First-principles data

When the elementary step HCHO* → HCO* + H* on CH2CHCH2-covered Ir(111) with 2.9 preadsorbed CH2CHCH2 per nm² (cell cross-section 1.03 nm^2) is calculated with harmonic transition-state theory on RPBE//rev-vdW-DF2 (remark: any barrier to entering the layer is left out; the saddle is mainly another motion than the bond's breaking), the log10 of the reactive sticking probability at 300 °C, assuming no blocking by the layer is -6.9.
We ran harmonic transition-state theory on rev-vdW-DF2 on the elementary step Al(CH3)2Cl* → Al(CH3)2* + Cl* on IrAl(110) (Al/Ir termination) precovered with 7.8 Cl nm⁻² (cell cross-section 1.02 nm^2) (remark: this method missed its lab check on clean surfaces' barriers; the layer rearranges into a higher form than its reference, and a lower one may exist; no saddle was found on the path; may be too fast, as any rise to the separated fragments isn't counted) and found that its log10 of the reactive sticking probability at 300 °C, assuming no blocking by the layer is -23.0.
We ran harmonic transition-state theory on optB88-vdW//rev-vdW-DF2 on the reaction Si2H6* → 2 SiH3* on Mo(321) precovered with 6.3 Br per nm² (1.11 nm² cell) (remark: the same calculation in rev-vdW-DF2 missed its lab check on clean surfaces' barriers; the barrier may be far too high, as the path may not begin at the reactant's lowest pose; the layer rearranges into a higher form than its reference, and a lower one may exist; only an estimate, as no saddle converged) and found that its log10 of the reactive sticking probability at 300 °C, assuming no blocking by the layer is -2.9.
When the reaction Al(CH3CH(CH2)CH3)3* → Al(CH3CH(CH2)CH3)2* + CH3CH(CH2)CH3* on Al-terminated θ-CuAl2(001) precovered with 7.1 Cl per nm² (cell cross-section 1.83 nm^2) is calculated with harmonic transition-state theory on rev-vdW-DF2 (remark: this method missed its lab check on clean surfaces' barriers; the surface itself rearranges; the layer rearranges into a higher form than its reference, and a lower one may exist; any barrier to entering the layer is left out; may be too fast, as any rise to the separated fragments isn't counted), the log10 of the reactive sticking probability at 300 °C, assuming no blocking by the layer is -7.7.
We ran harmonic transition-state theory on r²SCAN+rVV10//rev-vdW-DF2 on the reaction MoH2Cp2* → MoH2(Cp)* + (Cp)* on Si-terminated tetragonal MoSi2(112) precovered with 6.1 Cl per nm² (cell cross-section 1.65 nm^2) (remark: the same calculation in rev-vdW-DF2 missed its lab check on clean surfaces' barriers; the surface itself rearranges; the layer rearranges into a higher form than its reference, and a lower one may exist; the search may have missed a lower arrangement of the layer; may include a further rebuilding of the surface; DFT didn't follow the whole path; may be too fast, as any rise to the separated fragments isn't counted) and found that its log10 of the reactive sticking probability at 300 °C, assuming no blocking by the layer is -20.0.
When SiH2I2(ad) → SiHI2(ad) + H(ad) on Ni/Si-terminated NiSi(111) precovered with 6.9 × 10¹⁴ Cl atoms/cm² (cell cross-section 1.16 nm^2) is calculated with harmonic transition-state theory on rev-vdW-DF2 (remark: this method missed its lab check on clean surfaces' barriers), the log10 of the reactive sticking probability at 300 °C, assuming no blocking by the layer is -7.3.
We ran harmonic transition-state theory on r²SCAN+rVV10//rev-vdW-DF2 on the reaction Ta(CH3)3Cl2* → Ta(CH3)3Cl* + Cl* on Al-terminated Al3Ta(110) precovered with 7.2 Cl per nm² (cell cross-section 1.4 nm^2) (remark: the same calculation in rev-vdW-DF2 missed its lab check on clean surfaces' barriers; the layer has a lower arrangement that the search missed; the barrier may be far too high, as the path may not begin at the reactant's lowest pose; the surface itself rearranges; counts from the reactant's rearranged layer; may include a further rebuilding of the surface; only an estimate, as no saddle converged; may be too fast, as any rise to the separated fragments isn't counted) and found that its log10 of the reactive sticking probability at 300 °C, assuming no blocking by the layer is -13.1.
When breakdown of Ru(CH2CHCHCH2)(CO)3* into Ru(CO)3* and CH2CHCHCH2* on an Ru(0001) surface carrying a preadsorbed H layer of 10.1 atoms per nm² (cell cross-section 1.59 nm^2) is calculated with harmonic transition-state theory on RPBE//rev-vdW-DF2 (remark: the barrier may be too high, as the path starts above the reactants' lowest state; the search may have missed a lower arrangement of the layer; no saddle was found on the path; may be too fast, as any rise to the separated fragments isn't counted), the log10 of the reactive sticking probability at 300 °C, assuming no blocking by the layer is -3.8.
We ran harmonic transition-state theory on r²SCAN+rVV10//rev-vdW-DF2 on the reaction Al(N(CH3)2)3* → Al(N(CH3)2)2* + N(CH3)2* on Al/Ni-terminated NiAl(110) precovered with 2.4 dmap per nm² (1.64 nm² cell, dmap: 1-dimethylamino-2-propoxide) (remark: the same calculation in rev-vdW-DF2 missed its lab check on clean surfaces' barriers; the layer has a lower arrangement that the search missed; the surface itself rearranges; the layer rearranges into a higher form than its reference, and a lower one may exist; any barrier to entering the layer is left out; may be too fast, as any rise to the separated fragments isn't counted) and found that its log10 of the reactive sticking probability at 300 °C, assuming no blocking by the layer is -9.1.
When breakdown of RhCl(CO)2* into RhCl(CO)* and CO* on an Rh(211) surface carrying a preadsorbed Cl layer of 5.6 atoms per nm² (cell cross-section 1.07 nm^2) is calculated with harmonic transition-state theory on rev-vdW-DF2 (remark: this method missed its lab check on clean surfaces' barriers; the layer rearranges into a higher form than its reference, and a lower one may exist; any barrier to entering the layer is left out; may be too fast, as any rise to the separated fragments isn't counted), the log10 of the reactive sticking probability at 300 °C, assuming no blocking by the layer is 0.0.
We ran harmonic transition-state theory on RPBE//rev-vdW-DF2 on SiH3N(CH3)2* → SiH2N(CH3)2* + H* on Si-terminated PtSi(011) (b < a < c) with 17.7 Pt nm⁻² preadsorbed (cell cross-section 1.58 nm^2) (remark: the saddle has no imaginary mode on a rigid slab; may be too fast, as any rise to the separated fragments isn't counted) and found that its reactive sticking coefficient at 300 °C (log10) is -5.1.
When the reaction ScCp3* → ScCp2* + (Cp)* on Al/Sc-terminated Al3Sc(111) precovered with 2.5 CH3CH(CH2)CH3 per nm² (cell cross-section 2.03 nm^2) is calculated with harmonic transition-state theory on r²SCAN+rVV10//rev-vdW-DF2 (remark: the same calculation in rev-vdW-DF2 missed its lab check on clean surfaces' barriers; the barrier may be too high, as the path starts above the reactants' lowest state; any barrier to entering the layer is left out; only an estimate, as no saddle converged; may be too fast, as any rise to the separated fragments isn't counted), the log10 of the reactive sticking probability at 300 °C, assuming no blocking by the layer is 0.0.
We ran harmonic transition-state theory on r²SCAN+rVV10//rev-vdW-DF2 on the reaction Sc(Me-amd)Cp2* → Sc(CH3NC(CH3)NCH2)Cp2* + H* on Sc/Si-terminated ScSi(010) (axes c < a < b) (Me-amd: N,N'-dimethylacetamidinate) (remark: the same calculation in rev-vdW-DF2 missed its lab check on barriers; further bonds break past the saddle) and found that its reactive sticking coefficient at 300 °C (log10) is 0.0.
When the reaction SiH3N(CH3)2* → SiH2N(CH3)2* + H* on Si-terminated NbSi2(10-12) precovered with 3.9 N(CH3)2 per nm² (1.53 nm² cell) is calculated with harmonic transition-state theory on r²SCAN+rVV10//rev-vdW-DF2 (remark: the same calculation in rev-vdW-DF2 missed its lab check on clean surfaces' barriers; the layer rearranges into a higher form than its reference, and a lower one may exist; getting through the layer probably has a higher barrier; no saddle, as the path falls straight to the products; may be too fast, as any rise to the separated fragments isn't counted), the log10 of the reactive sticking probability at 300 °C, assuming no blocking by the layer is -1.3.
When the reaction Ti(N(CH3)2)2Cl2* → Ti(N(CH3)2)Cl2* + N(CH3)2* on Al-terminated γ-TiAl(110) precovered with 6.6 H per nm² (cell cross-section 1.37 nm^2) is calculated with harmonic transition-state theory on RPBE//rev-vdW-DF2 (remark: counts from the reactant's rearranged layer; may be too fast, as any rise to the separated fragments isn't counted), the log10 of the reactive sticking probability at 300 °C, assuming no blocking by the layer is -9.2.
We ran harmonic transition-state theory on r²SCAN+rVV10//rev-vdW-DF2 on SiCl4* → SiCl3* + Cl* on the Ni-terminated (100) surface of δ-Ni2Si (b < a < c setting) with 3.8 SiCl/nm² preadsorbed (cell cross-section 1.05 nm^2) (remark: the same calculation in rev-vdW-DF2 missed its lab check on clean surfaces' barriers; any barrier to entering the layer is left out; the saddle is mainly another motion than the bond's breaking) and found that its log10 of the reactive sticking probability at 300 °C, assuming no blocking by the layer is 0.0.